crystal	symmetry	case	method	remark	result
Si(110), with one H on each top Si atom	-	etch step H2O2(g) → H2O (near the surface, with no covalent bond to it) + O (on the site's own Si and its neighbour Si), with the surface's Si-Si (the named bond) parted (the first reaction of H2O2 near the Si-Si chain bond of (*Si)(*SiH)2SiH), 1.25 nm² cell	HSE06-D3(BJ)//r2SCAN+rVV10 with a CCSD(T) cluster correction	not checked against measurements	adsorption energy before reaction (negative if bound) -0.17 eV; reaction energy (from the separated reactants to the product) -4.96 eV
4H-SiC(0001) that is otherwise covered with H	-	reaction H(g) + CH3* → CH2* + H2(g) (abstraction by a radical) at a surface Si atom, H* on an Si next to the site, 0.98 nm² cell	r2SCAN+rVV10	not checked against measurements	adsorption energy before reaction (negative if bound) -0.08 eV; reaction energy (from the separated reactants to the adsorbed products, before desorption) -0.25 eV; desorption energy of the gaseous product 0.03 eV
otherwise hydrogen-covered germanium (001)-(2×1) surface	-	reaction BCl2* + H* → BCl* + HCl(g) (elimination from an adsorbed fragment; the group's Cl leaves with the other site's H, and its B atom bonds to that site) at neighbouring atoms of two dimers in one row (Ge-BCl2 and Ge-H), 2.56 nm² surface cell	RPBE//r2SCAN+rVV10	not checked against measurements; a higher saddle may lie on the way	activation barrier 2.44 eV; reverse barrier (from the adsorbed products) 0.59 eV
beta-Ga2O3	-	germanium-for-gallium substitution next to a fluorine-for-oxygen substitution, q = 0, sites: O (3 Ga at 1.84–1.94 Å) and Ga (4 O at 1.84–1.87 Å)	r2SCAN	-	Bader charge of O (mean over 3 atoms 3.0 Å from the defect's centre) -1.30 e; Bader charge of O (one atom 3.4 Å from the defect's centre) -1.30 e; Bader charge of Ga (one atom 3.4 Å from the defect's centre) 1.99 e; Bader charge of O (mean over 2 atoms 3.5 Å from the defect's centre) -1.30 e; Bader charge of O (one atom 3.6 Å from the defect's centre) -1.30 e; Bader charge of Ga (one atom 3.7 Å from the defect's centre) 1.91 e
dissociation of adsorbed AlH(CH3)2 into adsorbed AlH(CH3) and CH3 on the Al/Rh-terminated RhAl(110) surface bearing 11.9 F atoms per nm²	-	surface cell area 1.01 nm²	r2SCAN+rVV10//rev-vdW-DF2	the same calculation in rev-vdW-DF2 missed its lab check on clean surfaces' barriers; the surface itself rearranges; an adsorbed state may be short-lived; it may split as it lands; the layer has a lower arrangement that the search missed; may include a further rebuilding of the surface	activation barrier from the adsorbed reactant 0.24 eV
surface reaction BH3(ads) + F(ads) → BH2(ads) + HF(ads) on Ir(211) bearing 12.8 preadsorbed F per nm²	-	surface cell area 1.09 nm²	harmonic transition-state theory on r2SCAN+rVV10//rev-vdW-DF2	the same calculation in rev-vdW-DF2 missed its lab check on clean surfaces' barriers; the layer rearranges into a higher form than its reference, and a lower one may exist	log10 of the forward rate constant in s⁻¹ (200 °C, per site at unit coverages) 11.3; log10 of the forward rate constant in s⁻¹ (300 °C, per site at unit coverages) 11.7; log10 of the forward rate constant in s⁻¹ (400 °C, per site at unit coverages) 11.9
NH/η2-CuAl(001) (Al/Cu-terminated, b < c < a setting)	-	surface cell area 1.23 nm²	optB88-vdW//rev-vdW-DF2	not checked against measurements; the surface itself rearranges; at best metastable in rev-vdW-DF2	mean formation energy per adsorbate (8.9 per nm², against NH3(g) and H2(g)) -0.84 eV
WCl5 + H2O2 → W(OOH)Cl4 + HCl (gas-phase protonolysis)	-	-	ωB97X-D3(BJ)	-	reaction entropy at 298 K and 1 bar -14.2 J/(mol K); zero-point contribution to the reaction enthalpy -7.6 kJ/mol
the gas-phase reaction ZrH4 + NH3 → ZrH3(NH2) + H2	-	-	PBE0-D3(BJ)	not checked against measurements	reaction entropy at 298 K and 1 bar 2 J/(mol K)
amorphous indium gallium oxide with an atomic In:Ga ratio of 1:5	-	O atom (bonded to 3 Ga; 3.18 Å from the defect) at interstitial H (charge -1; as H on metal; nearest metals Ga at 1.5 Å, In at 2.5 Å, Ga at 2.8 Å, Ga at 2.9 Å and Ga at 3.2 Å)	r2SCAN	not checked against measurements; a learned potential made the glass; usually not the lowest form at this charge; without the cell's charged background, about 0.2 eV higher per unit of positive charge; with the core hole its sign may differ	initial-state O 1s binding-energy shift (relative to its element's mean in the defect-free film) 0.21 eV; initial-state O 1s binding-energy shift (relative to the same atom without the defect) -0.16 eV
Si28B6P4O75 model of BPSG with three B and two P for every 14 Si	-	reaction B-O + HBr → B-Br + H-O of one molecule with one B-O bond, reactant state with the molecule adjacent to one representative 1.35 Å bond, target B linked to 3 O, leaving-group O linked to 1 B and 1 Si at 142° to that bond	r2SCAN+rVV10	the glass is a bond-switching model	Bader charge of the attacked B 2.44 e; Bader charge of the leaving O -1.62 e; Bader charge of the molecule's Br -0.20 e; Bader charge of the transferred H 0.21 e
a-InGaZnO4 functionalized with OH at 6.9 groups/nm²	-	surface O atom (bonded to H, Ga and In, and to Ga of the adsorbate; donating an H bond to O; 2.0 Å below the adsorbate-free surface's top heavy atom) beside the adsorbed product of the step O-H* + O-GaMe2* → (O)2GaMe* + CH4 (earlier: GaMe3 binds at O-H and loses Me as CH4), areal coverage of 0.86 per square nanometer	r2SCAN ΔSCF on r2SCAN+rVV10 geometries	its lab check passed, but had no case like this; one small patch, and a learned potential made the glass; the surface is metastable, as it has a lower form; the product may have lower forms	core-level O 1s binding energy (from the vacuum level of the adsorbate-free surface, calibrated to one measured line) 536.16 eV; core-level O 1s binding-energy shift (relative to the substrate's own line) 1.61 eV; initial-state part of the O 1s shift (relative to the substrate's own line) 0.79 eV; final-state (screening) part of the O 1s shift (relative to the substrate's own line) 0.82 eV
gas-phase ligand exchange CuI + (CH3)3CNH2 → Cu((CH3)3CNH) + HI	-	-	CCSD(T)//ωB97X-D3(BJ)	the same calculation in ωB97M-V missed its lab check on transition metals' reaction enthalpies	reaction enthalpy at 298 K 167.2 kJ/mol
OH-covered a-SiO2 with 4.1 OH sites per nm²	-	reaction O-H* + SiI4 → O-SiI3* + HI (first ligand exchange), 1.45 nm² supercell	transition-state theory on HSE06-D3(BJ)//r2SCAN+rVV10	r2SCAN+rVV10 missed its lab check on barriers; one patch of a glass that a learned potential made	log10 of the rate constant of crossing the barrier in s⁻¹ (from the adsorbed state, 400 °C) 1.5
the aqueous oxidation of the Si-Si bond of Si(OH)3-SiH2F (a cluster model of silicon) by HO2⁻	-	3 further explicit waters, etchant at 1 mol/L, multistep oxidation	ωB97M-V/C-PCM//B3LYP-D4	this method missed its lab check; the change with temperature is unreliable	log10 of the Eyring rate per bond in s⁻¹ (80 °C, 1 mol/L of etchant) 7.8
VN	P-6m2, no. 187	osmium-for-vanadium substitution	r2SCAN	-	Bader charge of Os 1.02 e; magnetic moment of Os 0 μB; relaxation volume 2.4 Å³; shortest Os-N distance 2.08 Å; shortest Os-V distance 2.66 Å
ZnSe (F-43m) at 6.25% Al occupancy of the Zn site (1.4×10²¹ Al atoms per cm³)	-	regularly spaced neutral dopants, constrained to the pristine r2SCAN cell, no SO coupling	TASK on r2SCAN geometries	not checked against measurements; the sampled k-points may miss some valleys	Fermi level above the conduction band edge 1.192 eV
reaction H2O* + O* → 2 OH* on Al/Co-terminated CoAl(110) precovered with 13.2 O per nm²	-	surface cell area 0.91 nm²	r2SCAN+rVV10//rev-vdW-DF2	not checked against measurements; the surface itself rearranges; the energy of spin polarization is rev-vdW-DF2's; the layer rearranges into a higher form than its reference, and a lower one may exist; an adsorbed state may be short-lived; may include a further rebuilding of the surface; the slab's lower magnetic state isn't used	reaction energy (each species adsorbed separately) -2.19 eV
third transition state in the aqueous cleavage of the Si-H bond of SiF3-H by HF2⁻ with NH4⁺	-	3 further explicit waters, etchant at 1 mol/L, its parts already together, associative path; at this point: Si-O breaks and H transfer	ωB97M-V/SMD//B3LYP-D4	-	Si-H Wiberg bond order (bond to the leaving group) 0.82; intrinsic atomic orbital charge on the central Si 1.79 e; intrinsic atomic orbital charge on the leaving H -0.26 e
a-InGaZnO (In:Ga:Zn = 3:1:2)	-	O atom (bonded to 3 In and 1 Zn; 2.88 Å from the defect) at interstitial H (charge -1; as H on metal; nearest metals Zn at 1.7 Å, In at 1.9 Å, In at 2.2 Å, In at 2.8 Å and In at 3.2 Å)	r2SCAN	such values missed their lab check; a learned potential made the glass; usually not the lowest form at this charge	quadrupole coupling C_Q of ¹⁷O -3.74 MHz; field-gradient asymmetry η 0.79
the third transition state in the aqueous cleavage of the Si-Si bond of SiH(SiH3)2-SiH3 (a cluster model of silicon) by F⁻	-	1 further explicit water, etchant at 1 mol/L, associative path; at this point: Si-O forms and H transfer	ωB97M-V/SMD//B3LYP-D4	-	intrinsic atomic orbital charge on the central Si 0.74 e; intrinsic atomic orbital charge on the leaving Si -0.07 e; Si-O Wiberg bond order (forming bond) 0.32
Sr-doped rock-salt CaO (4 Sr replacing Ca in 16 formula units)	-	one quasi-random cell, stress-free, space group Fmm2, pseudocubic axes a ≤ b ≤ c, single domain at 0 K and fixed strain	r2SCAN+rVV10 with PBEsol's Born charges and ε∞	this method missed its lab check	mean static permittivity 16.4; static permittivity along a 16.3; static permittivity along b 16.3; static permittivity along c 16.6
Ru	P63/mmc, no. 194	ordered alloy with Ca on 1 of 16 Ru sites, P-6m2 Ru15Ca simulation cell, zero net charge	r2SCAN	good to about 1 Å³	volume change per Ca atom (from the pure host) 8.0 Å³
CuAu-I ordered InGaAs2	P-4m2	Pd on Ga's site, In and Ga in alternate (001) planes (the real alloy is mostly random), charge -1, atom: As with 1 Ga at 2.42 Å, 1 Pd at 2.47 Å and 2 In at 2.62 Å, 2.5 Å from the defect	HSE06 ΔSCF on r2SCAN geometries	such values missed their lab check; one k-point can split like atoms by about 0.3 eV	core-level As 3d binding-energy shift (relative to the perfect crystal) -0.51 eV